Simulation summary

hexagonal YPdAl (P-62m)
functional: HSEsol
atomic volume: 19.4 A^3/atom

BeCd<sub>3</sub>S<sub>2</sub>Se<sub>2</sub> (R3m)
functional: HSE06
atomic volume: 19.5 A^3/atom